Calculations on GaAl2As3 (P3m1) (+1.6% biaxial strain in the (11-20) plane) with PET-OMat-S (machine-learned potential) yield an elastic strain energy of 5.163 meV per atom and an average in-plane normal stress (+ tensile, − compressive) of 2.166 GPa. Calculations on zinc blende GaN (sheared by +1.2% between the [110] and [001] axes) with PBEsol yield an elastic strain energy of 0.772 meV per atom and a shearing stress of 1.810 GPa. Calculations on beta-AuSe (+0.5% axial strain in the [001] direction) with r2SCAN+D3(BJ)-ATM+SOC yield an elastic strain energy of 0.049 meV per atom and a σ (uniaxial, tension positive) of 0.127 GPa. With PET-MAD-S 1.6 (machine-learned potential), we obtain for tetragonal In₂MgSe₄ (I4̄2m, No. 121) (biaxially strained by +1.6% in the (110) plane) an elastic strain energy of 3.119 meV per atom and an average in-plane normal stress (+ tensile, − compressive) of 1.067 GPa. Calculations on trigonal C₆HfSi₂Ti₃ (P3m1, No. 156) (ε_biax = +1.5% in the (0001) plane, all other strains zero) with PBEsol yield an elastic strain energy of 7.066 meV per atom and an average in-plane normal stress (+ tensile, − compressive) of 5.886 GPa. With PBEsol, we obtain for trigonal As₃Ga₂In₂P (P3m1, No. 156) (+3.6% [0001] uniaxial strain, lateral dimensions fixed) an elastic strain energy of 12.81 meV per atom and a σ (uniaxial, tension positive) of 4.475 GPa. With GFN1-xTB (tight binding), we obtain for cubic AlB₃N₄ (P4̄3m, No. 215) (-3% axial strain in the [111] direction) an elastic strain energy of 10.95 meV per atom and a σ (uniaxial, tension positive) of -16.33 GPa. Calculations on In2AlGaSe4 (P1) (+0.8% biaxial strain in the (001) plane) with PBEsol yield an elastic strain energy of 0.677 meV per atom and an average in-plane normal stress (+ tensile, − compressive) of 0.512 GPa. Calculations on rhombohedral Re₄S₄SeTe₃ (R3m, No. 160) (ε_biax = +1% in the (0001) plane, all other strains zero) with r²SCAN yield an elastic strain energy of 2.641 meV per atom and an average in-plane normal stress (+ tensile, − compressive) of 1.959 GPa. Calculations on CdHg4Se3Te2 (Imm2) (+1.6% biaxial strain in the (001) plane) with SOGGA yield an elastic strain energy of 1.706 meV per atom and an average in-plane normal stress (+ tensile, − compressive) of 0.580 GPa. Calculations on Sn3Ge8Pb (P3m1) (-2.25% biaxial strain in the (11-20) plane) with optPBE-vdW yield an elastic strain energy of 8.768 meV per atom and an average in-plane normal stress (+ tensile, − compressive) of -2.272 GPa. Calculations on tetragonal Al₂Se₄Te (I4/m, No. 87) (-3% axial strain in the [110] direction) with PBEsol+D3(BJ) yield an elastic strain energy of 4.097 meV per atom and a σ (uniaxial, tension positive) of -1.889 GPa. With r2SCAN+D3(BJ)-ATM, we obtain for tetragonal AuLa₂LiO₂Se₂ (P4̄m2, No. 115) (biaxially strained by +1.6% in the (001) plane) an elastic strain energy of 4.056 meV per atom and an average in-plane normal stress (+ tensile, − compressive) of 2.076 GPa. With PET-OMat-S+D3(BJ) (machine-learned potential), we obtain for tetragonal MgO₆Ta₂ (P4₂/mnm, No. 136) (biaxially strained by -1.5% in the (001) plane) an elastic strain energy of 5.595 meV per atom and an average in-plane normal stress (+ tensile, − compressive) of -5.249 GPa. With r²SCAN, we obtain for rhombohedral GeMgN₂ (R3̄m, No. 166) (biaxially strained by -3% in the (101̄0) plane) an elastic strain energy of 28.87 meV per atom and an average in-plane normal stress (+ tensile, − compressive) of -16.82 GPa. Calculations on open-framework Si (Si24) (Cmcm) (+3.38% shear strain between [010] and [001]) with r2SCAN+rVV10 yield an elastic strain energy of 2.734 meV per atom and a shearing stress of 1.201 GPa. Calculations on chalcopyrite MgSiN2 (I-42d) (+4.5% uniaxial strain along [110]) with PET-OMat-S (machine-learned potential) yield an elastic strain energy of 12.60 meV per atom and a σ (uniaxial, tension positive) of 8.048 GPa. Calculations on Mg3HgSe4 (P-43m) (+2.4% biaxial strain in the (111) plane) with r²SCAN yield an elastic strain energy of 8.325 meV per atom and an average in-plane normal stress (+ tensile, − compressive) of 2.045 GPa. With r2SCAN+D3(BJ), we obtain for ZrS2 (R-3m) (-3% biaxial strain in the (0001) plane) an elastic strain energy of 22.99 meV per atom and an average in-plane normal stress (+ tensile, − compressive) of -5.462 GPa. With r²SCAN, we obtain for tetragonal HgMgP₄Sn₂ (I4̄, No. 82) (+1.6% [001] uniaxial strain, lateral dimensions fixed) an elastic strain energy of 1.785 meV per atom and a σ (uniaxial, tension positive) of 1.405 GPa. With rev-vdW-DF2, we obtain for rhombohedral InS (R3m, No. 160) (ε_biax = -3.6% in the (0001) plane, all other strains zero) an elastic strain energy of 23.76 meV per atom and an average in-plane normal stress (+ tensile, − compressive) of -4.147 GPa. Calculations on α-Ge₃N₄ (+2.4% [112̄0] uniaxial strain, lateral dimensions fixed) with r²SCAN (remark: doubtful: two programs disagree under PBEsol) yield an elastic strain energy of 7.039 meV per atom. With optPBE-vdW, we obtain for orthorhombic Cd₃MgSeTe₃ (Pmm2, No. 25) (-1% axial strain in the [010] direction) an elastic strain energy of 0.444 meV per atom and a σ (uniaxial, tension positive) of -0.374 GPa. Calculations on trigonal Cl₆CsInPb (P312, No. 149) (-2.4% [112̄0] uniaxial strain, lateral dimensions fixed) with r2SCAN+rVV10 yield an elastic strain energy of 1.678 meV per atom and a σ (uniaxial, tension positive) of -0.627 GPa.